First-principles data

B12Cu2Na2O21 [C2/c, No. 15] was studied in r2SCAN+U, where its energy above hull equals 3 meV/atom and its density equals 2.74 g/cm³.

CFe2Zn [R3m, No. 160] was studied in DFT (r2SCAN), where its energy of formation equals 0.17 eV/atom.

Sc2HfIr5B2 [P4/mbm] was studied in DFT (r2SCAN), where its mean Bader basin volume (Sc) equals 9.7 Å³, its mean Bader basin volume (Hf) equals 11.6 Å³, its mean Bader basin volume (Ir) equals 19.5 Å³ and its mean Bader basin volume (B) equals 6.9 Å³.

Within r2SCAN+rVV10, Ba2BrN [R3m, No. 160] is found to have a nearest neighbours (Ba–N) of 2.77 Å and a nearest neighbours (Ba–Br) of 3.42 Å.

CoCuGa2Ir2Ti2 [P-4m2, No. 115] was studied in DFT (r2SCAN), where its nearest neighbours (Ti–Co) equals 2.60 Å, its nearest neighbours (Ti–Ir) equals 2.60 Å, its nearest neighbours (Co–Ga) equals 2.61 Å, its nearest neighbours (Ir–Ga) equals 2.61 Å and its nearest neighbours (Cu–Ga) equals 2.62 Å.

Within DFT (r2SCAN), Na7Ta(SO4)6 [R-3] is found to have a mean Bader charge (Na) of 0.91 e, a mean Bader charge (Ta) of 3.12 e, a mean Bader charge (S) of 4.07 e and a mean Bader charge (O) of -1.41 e.

Within DFT (r2SCAN), Ca2RhIr3P4 [P-4m2] is found to have a states at Fermi level with spin-orbit coupling of 0.33 per eV per atom and a cohesive energy with spin-orbit coupling of 5.17 eV/atom.

Within DFT (r2SCAN), B4NbTa2W [Amm2, No. 38] is found to have a colour CIELAB (L*) of 79, a colour CIELAB (a*) of -1, a colour CIELAB (b*) of 8 and a colour CIELAB (C*) of 8.

CoCuS4Zr [Imma, No. 74] was studied in DFT (r2SCAN), where its electron mass (along a) equals 0.79 m_e, its electron mass (along b) equals 0.79 m_e and its electron mass (along c) equals 0.83 m_e.

Na2SrPbF6 [R3] was studied in r2SCAN shifted to the HSE06 gap + spin-orbit coupling, where its onset of direct absorption at 1 per μm equals 5.81 eV, its calculated onset above band gap equals 0.03 eV, its onset of direct absorption at 10 per μm equals 5.91 eV, its direct absorption at 589 nm equals 0.00 per μm and its efficiency of an ideal solar cell 0.5 μm thick by direct absorption equals 0.0 %.

Within r2SCAN+rVV10, C15H10CsNO4 [P21] is found to have an energy above hull of 161 meV/atom, a cohesive energy of 5.39 eV/atom and a density of 2.13 g/cm³.

BiNa4Pu3S8 [R-3m, No. 166] was studied in DFT (r2SCAN), where its energy of formation equals -1.68 eV/atom.